Relaxed structures from a DFT study of the reaction Ni(CH2CHCH2)(Cp)* → Ni(CH2CHCH)(Cp)* + H* on Ni-terminated δ-Ni2Si(100) (axes b < a < c) precovered with 1.9 CH2CHCH2 per nm²

They can include metastable forms and reference structures, such as a clean host or a free molecule. Learned potentials proposed many of the starting structures, and made any amorphous part.

A slab (C6H10Ni48Si24), relaxed in rev-vdW-DF2 with the first 32 atoms held:
88
Lattice="10.2355 0 0 -0.551 10.2207 0 0 0 25" pbc="T T F"
Ni 0.311 1.679 6
Ni 7.85 4.234 6
Ni 5.154 6.789 6
Ni 2.457 9.344 6
Ni 4.737 0.949 6.646
Ni 2.041 3.504 6.646
Ni 9.58 6.059 6.646
Ni 6.883 8.614 6.646
Si 9.008 0.055 6.872
Si 6.311 2.61 6.872
Si 3.615 5.165 6.872
Si 0.918 7.72 6.872
Si 2.542 1.332 7.232
Si -0.155 3.887 7.232
Si 7.384 6.443 7.232
Si 4.687 8.998 7.232
Ni 8.507 2.226 7.459
Ni 5.81 4.782 7.459
Ni 3.114 7.337 7.459
Ni 0.417 9.892 7.459
Ni 6.777 0.401 8.104
Ni 4.081 2.956 8.104
Ni 1.384 5.511 8.104
Ni 8.923 8.067 8.104
Ni 0.762 2.154 8.508
Ni 8.3 4.709 8.508
Ni 5.604 7.264 8.508
Ni 2.907 9.819 8.508
Ni 9.268 0.329 9.154
Ni 6.571 2.884 9.154
Ni 3.874 5.439 9.154
Ni 1.178 7.994 9.154
Si 2.292 3.774 9.316
Si 7.141 8.882 9.323
Si 4.994 1.219 9.353
Si 9.834 6.328 9.372
Si 8.73 2.48 9.774
Si 6.058 5.017 9.77
Si 3.345 7.577 9.785
Si 0.638 10.138 9.79
Ni 2.77 1.578 9.911
Ni 4.919 9.241 9.912
Ni 0.087 4.14 9.957
Ni 7.625 6.7 9.951
Ni 7.172 0.815 10.512
Ni 4.473 3.37 10.506
Ni 1.784 5.968 10.584
Ni 9.354 8.491 10.591
Ni 7.957 4.338 11.049
Ni 5.24 6.835 11.03
Ni 2.515 9.412 11.014
Ni 0.356 1.768 11.052
Ni 2.004 3.534 11.549
Ni 4.716 0.928 11.593
Ni 9.594 6.063 11.641
Ni 6.913 8.586 11.556
Ni 8.438 2.204 12.124
Ni 5.804 4.698 12.116
Si 3.615 5.138 12.096
Si 8.98 0.025 12.168
Si 2.525 1.38 12.244
Ni 3.146 7.37 12.188
Si 0.897 7.689 12.218
Si 4.74 8.988 12.248
Ni 0.442 9.915 12.198
Si 6.228 2.514 12.338
Si -0.192 3.884 12.393
Si 7.37 6.417 12.364
Ni 6.784 0.362 12.881
Ni 4.04 2.966 12.871
Ni 1.54 5.557 12.987
Ni 8.984 8.14 12.993
C 7.118 6.47 14.322
C -0.099 3.808 14.378
H 6.198 7.045 14.504
H 10.04 2.761 14.703
H 2.059 3.655 14.731
C 1.242 4.384 14.693
C 8.36 7.179 14.743
H 9.293 4.396 14.767
H 7.026 5.463 14.754
C 1.541 5.702 15.035
H 9.198 6.534 15.01
C 8.485 8.547 14.965
H 7.598 9.186 14.999
H 0.77 6.42 15.313
H 2.55 5.942 15.379
H 9.38 8.944 15.448
